Calculated properties

SrPt₂GaAl(100) surface (I-4m2), film 8.4 angstroms in thickness
functional: r²SCAN+SOC
remark: doubtful: it includes the strain energy of another functional's geometry
surface energy γ: 1.14 J m-2

Rb2AgCl7 (C2/m), (010) surface, 13.7 Å film
functional: HSE06
ionization energy: 7.72 eV